DFT results

BEEF-vdW gives a neutral Ag-on-Cu antisite (site 1 of 2) in AgCu4F8 (space group C2/m) (26-atom simulation cell) (remark: doubtful: the average over energy may be far from the value at the Fermi level itself, and can even change the other way) a density of states within about 0.4 eV of the Fermi level of 0.386 states/eV per atom and a spin polarisation near the Fermi level of -83.87 %.
r²SCAN predicts that the neutral N interstitial in Nb15In (space group Pm-3m) (32-atom simulation cell) has a density of states within about 0.4 eV of the Fermi level of 0.983 states/eV per atom.